Nb3Ir (Pm-3n) | r2SCAN | shear modulus G: 111 GPa | Young's modulus of elasticity: 287 GPa
ZrB12 (Fm-3m) | phonons alone in r2SCAN, at 300 K | electron MFP at 300 K (r²SCAN, incl. SOC correction if any): 6.7 nm | phonon-limited electrical resistivity at 300 K (r2SCAN, including any spin-orbit correction): 19.95 μΩ·cm
(20-1) monoclinic CoY2Si2 surface (C2/m) | r2SCAN | vacuum work function: 2.68 eV
tetragonal ZrHf7O16 (I-4m2) | r2SCAN+rVV10 | net magnetization: 0.00 Bohr magnetons per atom
rhombohedral BiAs (R3m) | r2SCAN+D4 | net magnetization: 0.00 Bohr magnetons per atom
tetragonal Ru2NbTb (P4/mmm) | r2SCAN | TD-DFT optical penetration depth δ_p at λ = 30.4 nm: 9.0 nm | TD-DFT optical penetration depth δ_p at λ = 58.4 nm: 9.7 nm | reflectivity at 30.4 nm (TDDFT): 3.76 % | reflectivity at 58.4 nm (TDDFT): 7.7 %
epsilon-Ag2V4O11 (C2/m), gap: HSE06, wavelength: 589, thickness: 500 | r2SCAN+D4 with independent particles and HSE06's gap | polarization-dependent absorption edge shift: 0.38 eV | linear absorption coefficient at a wavelength of 589 nm: 4.05 per μm | maximum theoretical power conversion efficiency (PCE) of a solar absorber layer 500 nm thick: 15.5 % | IPA optical dielectric constant: 6.31
orthorhombic CuTbPbSe3 (Pnma) | r2SCAN | mass density: 7.55 g/cc | energy above the convex hull of competing phases: -11 meV atom⁻¹ [experiment: CuTbPbSe3 (orthorhombic): density = 7.651 g/cm³ (calculated from X-ray cell)]
SrBi2 (C2/m) | r2SCAN, intrinsic part, bands filled at 300 K | unconventional spin Hall conductivity (r²SCAN, spin polarisation along the spin flow): 446 ħ/e S/cm | intrinsic spin Hall conductivity calculated with r²SCAN: 258 ħ/e S/cm
monoclinic GePN3 (P21) | r2SCAN | net magnetization: 0.00 Bohr magnetons per atom
cubic Al4YLa (F-43m) | r2SCAN, Reuss's bound at 300 K | bulk modulus (Reuss bound) at 300 K calculated with r²SCAN: 73.1 GPa
trigonal MgSr2H6 (P-3m1) | r2SCAN+rVV10 | net magnetization: 0.00 Bohr magnetons per atom
K3TbF6 (P21/c), (011) surface | r2SCAN | E_surf: 0.37 J/m2
rhombohedral MnNi3Mg3O8 (R-3m) | r2SCAN+U | shear modulus G: 104 GPa | Young's modulus of elasticity: 259 GPa
γ-WAg2O4 (Fd-3m) | r2SCAN | shear modulus G: 11 GPa | Young's modulus of elasticity: 31 GPa
(101) orthorhombic CoZrSi surface (Pnma) | r2SCAN | E_surf: 1.95 J/m2
Cu22Si7 (Fm-3m) | r2SCAN | shear modulus G: 47 GPa | Young's modulus of elasticity: 128 GPa
orthorhombic Zn3SeS2 (Fdd2) | perturbation theory (r2SCAN) | high-frequency dielectric constant ε_∞ used in the AMSET calculation: 5.7
orthorhombic DyNa2Cl5 (Pnma) | r2SCAN+rVV10 | atomic volume: 22.6 A^3/atom
monoclinic V3NbO8 (Cm) | HSE06, on the structure from r2SCAN+U, of the electrons alone, at long wavelengths | birefringence magnitude: 0.154 | n: 2.243
chalcopyrite SnZnP2 | derived from AMSET without the carriers' screening of phonons (r2SCAN's bands fitted to HSE06's, with spin-orbit coupling), and from the phonons' Boltzmann equation (r2SCAN+rVV10) | maximum p-type thermoelectric figure of merit at 900 K (κ_L scaled from 300 K): 0.426
tetragonal PtTe (P42/mmc) | Boltzmann equation in r2SCAN (remark: without scattering by electrons) | r2SCAN Boltzmann-transport lattice thermal conductivity anisotropy (highest/lowest direction) at 300 K: 1.36 | minimum over directions of the lattice thermal conductivity κ_l at 300 K from r2SCAN Boltzmann transport: 15.25 W/m-K | directionally averaged lattice contribution to the thermal conductivity at 300 K (DFT, r2SCAN): 19.0 W/m-K
rhombohedral Pt4RbO8 (R-3m) | HSE06 | mass density: 7.26 g/cc | energy above the convex hull of competing phases: 66 meV atom⁻¹
orthorhombic AlGaN2 (Pmc21) | MPB, on r2SCAN with the gap of HSE06 | minimum waveguide pitch (two guides, λ = 450 nm): 692 nm
(101) tetragonal Zn2CdMgTe4 surface (I-4) | r2SCAN | E_surf: 0.48 J/m2
Mo2SeS3 (P21/m) | r2SCAN+rVV10 | bulk modulus B_0: 55 GPa
orthorhombic ZnSc2N (Cmcm) | r2SCAN | mass density: 4.67 g/cc | energy above the convex hull of competing phases: 56 meV atom⁻¹ | cohesive energy: 4.81 eV per atom | density of states at the Fermi energy: 0.44 per eV per atom
tetragonal NiAs2O4 (P42/mbc) | r2SCAN+U | bulk modulus B_0: 72 GPa
tetragonal TlS (I4/mcm) | r2SCAN+rVV10 | E_f: -0.33 eV per atom [experiment: formation enthalpy = -52.72 kJ/mol (298 K)]
LaMgBi2 (P4/nmm), gap: HSE06, wavelength: 248, period: 100, width: 30, height: 150 | Meep, on PBEsol | wire-grid PER at 248 nm: 22.2 dB | transmission of the wire grid at 248 nm: 51 %
Cd4BeS5 (I-4), (132) surface | r2SCAN | E_surf: 0.49 J/m2
orthorhombic CdAsP (I212121) | r2SCAN+rVV10 | shear modulus G: 26 GPa | Young's modulus of elasticity: 66 GPa